First-principles data

cubic LiIn3 [Pm-3m]
functional: PBEsol
density of electronic states g(E) within roughly 0.2 eV on either side of the Fermi level: 0.437 states/eV per atom
Voigt–Reuss–Hill shear modulus: 13.77 GPa
VRH-averaged elastic modulus E: 37.28 GPa
second-order elastic constant C11: 63.00 GPa
second-order elastic constant C12: 32.04 GPa
second-order elastic constant C44: 12.74 GPa

orthorhombic AuCuSn8 [C222], uniaxially strained by -2% along [100]
functional: r2SCAN
density of electronic states g(E) within roughly 0.2 eV on either side of the Fermi level: 0.399 states/eV per atom

InPbSi [P63/mmc], at 0.5 GPa
functional: r2SCAN
density of electronic states g(E) within roughly 0.2 eV on either side of the Fermi level: 0.415 states/eV per atom

fcc metallic silver, uniaxially strained by +1% along [001]
functional: PBEsol
density of electronic states g(E) within roughly 0.2 eV on either side of the Fermi level: 0.262 states/eV per atom
average Fermi velocity: 14.21 10⁵ m/s
total energy per atom referenced to zero strain: -0.098 meV per atom
σ_uniaxial (tensile > 0): 0.279 GPa

monoclinic Ti4Si3Ge [P2/m], under 15 GPa
functional: AM05
density of electronic states g(E) within roughly 0.2 eV on either side of the Fermi level: 0.524 states/eV per atom

KFe2BiAs [I4mm], +2.25% biaxial strain in the (100) plane
functional: PBEsol
density of electronic states g(E) within roughly 0.2 eV on either side of the Fermi level: 0.476 states/eV per atom
spin polarization near the Fermi level: 14.63 %
largest single-site spin moment (m_max): 1.953 μB
mean in-plane normal stress in the tension-positive convention: -0.164 GPa

hexagonal TaNbS4 [P-6m2], +2.4% biaxial strain in (0001), no Poisson relaxation
functional: rVV10
density of electronic states g(E) within roughly 0.2 eV on either side of the Fermi level: 0.938 states/eV per atom
total energy per atom referenced to zero strain: 16.68 meV per atom
mean in-plane normal stress in the tension-positive convention: 5.230 GPa

TiPdSi2 [P4/mmm], on the lattice of TiNiSi2
functional: PBE
density of electronic states g(E) within roughly 0.2 eV on either side of the Fermi level: 0.452 states/eV per atom
average Fermi velocity: 4.522 10⁵ m/s

B2 TiRu [Pm-3m], uniaxially strained by +3% along [001]
functional: LDA
density of electronic states g(E) within roughly 0.2 eV on either side of the Fermi level: 0.273 states/eV per atom
average Fermi velocity: 6.584 10⁵ m/s
σ_uniaxial (tensile > 0): 10.26 GPa

hexagonal TaMoSe4 [P-6m2]
functional: PBE
density of electronic states g(E) within roughly 0.2 eV on either side of the Fermi level: 0.427 states/eV per atom

A15 Nb3Ga
functional: r2SCAN+rVV10
density of electronic states g(E) within roughly 0.2 eV on either side of the Fermi level: 1.429 states/eV per atom

rhombohedral Bi2NiAlO6 [R3]
functional: PBEsol
density of electronic states g(E) within roughly 0.2 eV on either side of the Fermi level: 0.328 states/eV per atom
spin polarization near the Fermi level: 99.63 %
largest single-site spin moment (m_max): 0.759 μB